CoNi5Ti (I4mm) by PBEsol+DMFT → largest paramagnetic-state d-shell local moment at long times 1.211 μ_B, largest instantaneous d-shell moment m_inst 1.722 μ_B, quasiparticle mass enhancement 1/Z 2.413
IrCo2CuAl4 (R-3m, rhombohedral) by PBEsol+DMFT → largest paramagnetic-state d-shell local moment at long times 0.290 μ_B, largest instantaneous d-shell moment m_inst 1.344 μ_B, quasiparticle mass enhancement 1/Z 1.395
LaNiGa3 (I4mm), +0.75% uniaxial strain along [001] by PBEsol+DMFT → largest paramagnetic-state d-shell local moment at long times 0.055 μ_B, largest instantaneous d-shell moment m_inst 0.984 μ_B, quasiparticle mass enhancement 1/Z 1.093
TiCoIrPt (P4_222, tetragonal) by PBEsol+DMFT → largest paramagnetic-state d-shell local moment at long times 1.168 μ_B, largest instantaneous d-shell moment m_inst 1.704 μ_B, quasiparticle mass enhancement 1/Z 2.849